DFT results

- GeSi6C (P3m1), biaxial ε_∥ = +1%, (0001) plane: r²SCAN+rVV10 density of states within about 0.2 eV of the Fermi level 0.063 states/eV per atom
- Mg3Sr (Fm-3m): DFT (LDA) (remark: doubtful: the k-mesh, or the interpolation on it, may be too coarse) density of states within about 0.2 eV of the Fermi level 0.683 states/eV per atom, mean Fermi velocity 5.049 10⁵ m/s
- Ti3VIn2 (P4/mmm), at 10 GPa: DFT-r2SCAN density of states within about 0.2 eV of the Fermi level 0.609 states/eV per atom
- TaNbGe (Fmmm), uniaxial [001] strain of -2%: DFT-r2SCAN density of states within about 0.2 eV of the Fermi level 0.575 states/eV per atom, energy relative to the unstrained cell 5.678 meV/atom, uniaxial stress, positive in tension -5.578 GPa
- Sc2NiSb (Amm2), fixed Sc2NiAs cell: r²SCAN-L density of states within about 0.2 eV of the Fermi level 0.556 states/eV per atom, mean Fermi velocity 3.054 10⁵ m/s
- Cu6ZnGe (P-6m2): DFT (LDA) density of states within about 0.2 eV of the Fermi level 0.287 states/eV per atom
- BaRh2AsP (I4mm): SOGGA density of states within about 0.2 eV of the Fermi level 0.597 states/eV per atom
- BaRh2As (R-3m), fixed BaRh2Sb cell: DFT-PBEsol density of states within about 0.2 eV of the Fermi level 0.432 states/eV per atom, mean Fermi velocity 3.831 10⁵ m/s, Drude plasma energy (mean over directions) 3.190 eV, Drude plasma energy (in the basal plane) 3.837 eV, Drude plasma energy (along c) 1.042 eV, resistivity times mean free path, ρλ (mean over directions) 24.42 10⁻¹⁶ Ω m²
- HfZr3N4 (Pmmm): DFT-PBEsol density of states within about 0.2 eV of the Fermi level 0.313 states/eV per atom, shear modulus (Hill average) 165.9 GPa, Young's modulus (Hill average) 414.2 GPa, Poisson's ratio (Hill average) 0.248, longitudinal speed of sound in a polycrystal 7.410 km/s, transverse speed of sound in a polycrystal 4.288 km/s
- WC-type tantalum carbide (P-6m2), +1.12% [11-20]/[1-100] shear strain: DFT (LDA) density of states within about 0.2 eV of the Fermi level 0.790 states/eV per atom, mean Fermi velocity 3.834 10⁵ m/s, energy relative to the unstrained cell 0.780 meV/atom, shear stress 1.981 GPa
- YV2Ga2 (I4/mmm), at a pressure of 5 GPa: HISS density of states within about 0.2 eV of the Fermi level 0.684 states/eV per atom
- AgAl7 (P4/mmm): r²SCAN-L (remark: doubtful) density of states within about 0.2 eV of the Fermi level 0.367 states/eV per atom
- Ta2Mn2Ir3Rh (Fmmm): DFT-HSE06 density of states within about 0.2 eV of the Fermi level 0.289 states/eV per atom, spin polarisation near the Fermi level -69.50 %, largest spin moment on one atom 4.127 μB
- Zr3W3Ge2Si (P-62m): rMS-RPBEl density of states within about 0.2 eV of the Fermi level 0.986 states/eV per atom
- AuRh3 (P-6m2), fixed IrRh3 cell: AM05 density of states within about 0.2 eV of the Fermi level 1.533 states/eV per atom, mean Fermi velocity 3.130 10⁵ m/s
- Pt3In4 (R-3m), fixed Rh3In4 cell: OFR2 density of states within about 0.2 eV of the Fermi level 0.347 states/eV per atom
- HfPdZn4 (P4/mmm): DFT-PBEsol density of states within about 0.2 eV of the Fermi level 0.450 states/eV per atom, Drude plasma energy (mean over directions) 5.481 eV, Drude plasma energy (in the basal plane) 6.089 eV, Drude plasma energy (along c) 3.998 eV, resistivity times mean free path, ρλ (mean over directions) 10.51 10⁻¹⁶ Ω m², resistivity times mean free path, ρλ (in the basal plane) 8.490 10⁻¹⁶ Ω m²
- HoCo3B2 (P6/mmm), +3% [11-20] uniaxial strain, lateral dimensions fixed: DFT-PBEsol (remark: doubtful: the cells may be in different spin or electronic states, so their differences needn't come from the stated change) density of states within about 0.2 eV of the Fermi level 1.014 states/eV per atom, spin polarisation near the Fermi level -51.32 %, energy relative to the unstrained cell -1.268 meV/atom
- HfAuCuIn (F-43m): MS1 density of states within about 0.2 eV of the Fermi level 0.314 states/eV per atom, mean Fermi velocity 7.493 10⁵ m/s
- TaRhAl (Imma): DFT (LDA) density of states within about 0.2 eV of the Fermi level 0.997 states/eV per atom
- MgCuAl (Imma), at a pressure of 10 GPa: DFT-r2SCAN density of states within about 0.2 eV of the Fermi level 0.191 states/eV per atom
- B2 PdAl: SG4 density of states within about 0.2 eV of the Fermi level 0.318 states/eV per atom, mean Fermi velocity 10.37 10⁵ m/s
- TiV2MoN4 (P3m1): DFT-HSE06 density of states within about 0.2 eV of the Fermi level 0.354 states/eV per atom
- TiPd4 (I4/m): LAK density of states within about 0.2 eV of the Fermi level 0.908 states/eV per atom